Computed values

We ran PET-OMat-S (machine-learned potential) on TaRhCo2 in P4/mmm, No. 123 ((100) in-plane biaxial strain of +0.75%) and found that its energy relative to the unstrained cell is 1.511 meV/atom and its mean in-plane stress, positive in tension is 2.457 GPa. We ran rev-vdW-DF2 on SrZrO3 in Pnma (+1.5% uniaxial strain along [010]) and found that its energy relative to the unstrained cell is 2.289 meV/atom and its uniaxial stress, positive in tension is 3.474 GPa. We ran DFT-PBE on alpha-Si3N4 in P31c (-1.2% uniaxial strain along [0001]) and found that its energy relative to the unstrained cell is 1.918 meV/atom and its uniaxial stress, positive in tension is -4.678 GPa. We ran Stillinger-Weber (force field) on Hg4ZnSe5 in R3m (+1% uniaxial strain along [0001]) and found that its energy relative to the unstrained cell is 0.503 meV/atom and its uniaxial stress, positive in tension is 0.606 GPa.